Crystal	Case	Functional	Mean Born effective charge of Co [e]	Mean Born effective charge of Hf [e]	Mean Born effective charge of O [e]
monoclinic (P21/c) HfO2 with Co on 6.25% of the cation sites and compensating vacancies on 3.12% of the O sites	stress-free, one quasi-random Hf30Co2O62 cell	r2SCAN+rVV10	2.22	5.10	-2.54